Calculated properties

At the PBEsol level, the (110) surface plane of Ag4Pd5Mg [P4/mmm] (6.7 Å thick layer) (remark: doubtful: the cells may differ in a second way, such as a distortion that only some of them made, so their differences needn't come from the stated change) shows a work function of 4.86 eV. According to PBEsol, the (10-11) surface of Mn3Ge [P63/mmc] (12.0 Å film) (remark: doubtful) has a work function of 3.87 eV. According to HSE06, a (110)-cut slab of BiAgMg (thickness: approx. 12 Å) has a work function of 4.09 eV. At the PBEsol level, the (100) surface plane of Ru3Cu2O8 [C2/m] (4.7 Å thick layer) shows a work function of 5.22 eV. According to LDA, a (110) film of AuSn (about 15 Å thick, with Ag for the outermost Au) has a work function of 4.41 eV. According to LDA, the (10-10) surface plane of InLiSe2 [R-3m] (9.0 Å thick layer) has a work function of 5.54 eV. According to SOGGA, the (110) surface of W4Mo5 [I4/mmm] (6.7 Å film) has a work function of 4.78 eV. At the r²SCAN+SOC level, the (10-11) surface of Au2Ag3 [R-3m] (9.9 Å film) shows a work function of 4.56 eV. According to optB88-vdW, the (110) surface plane of Ti2HfC2N [I4mm] (6.6 Å thick layer) has a work function of 3.87 eV. According to MS-PBEl, the (100) surface plane of AlZnAu2La [I-4m2] (8.4 Å thick layer) has a work function of 3.58 eV. According to LDA, a (110)-cut slab of Cu4RuY5 (t ≈ 7 Å, outermost Cu atoms replaced with Ag) has a work function of 3.23 eV. According to rVV10, a freestanding sheet of W2NbS5Te [Cm] (1 monolayer) (remark: doubtful) has a work function of 5.31 eV. At the WC level, the (0001) surface plane of Ni3Sn-type AlLa3 (8.1 Å thick layer) shows a work function of 2.59 eV. According to HSE06, the (110) surface plane of ZnCu2Au [Pmmm] (13.1 Å thick layer) has a work function of 4.81 eV. At the r²SCAN+D3(BJ)+SOC level, the (001) surface plane of PtSrGe [P2_13] (13.2 Å thick layer) shows a work function of 3.33 eV. According to r2SCAN, the (100) surface plane of In3Sc2 [P4/m] (10.6 Å thick layer) has a work function of 3.85 eV. According to PBEsol, the (110) surface of MnNiSn [F-43m] (6.1 Å film) has a work function of 4.44 eV. According to HSE06, the (11-20) surface plane of Ni2ZrLaGe2 [P-3m1] (6.3 Å thick layer) has a work function of 3.93 eV. At the r2SCAN level, the (0001) surface plane of AlAg6 [R-3] (11.6 Å thick layer) shows a work function of 4.56 eV. At the PBEsol level, the (101) surface plane of Zn4PdPt5 [P4/mmm] (11.1 Å thick layer) shows a work function of 4.72 eV. According to rev-vdW-DF2, the (0001) surface plane of AlPd2Sc4 [R-3m] (22.0 Å thick layer) has a work function of 2.91 eV. According to LDA, the (100) surface plane of WZrSi [Pnma] (10.4 Å thick layer) has a work function of 3.48 eV. At the r2SCAN level, a (100)-cut slab of AlMn (thickness: approx. 8 Å, indexing: ordered cell, substitution: Ga for outermost Al) (remark: doubtful) shows a work function of 4.58 eV. According to PBEsol, the (100) surface plane of SnAg2BeSe4 [I-4] (11.8 Å thick layer) (remark: doubtful: the k-mesh, or the interpolation on it, may be too coarse) has a work function of 5.30 eV.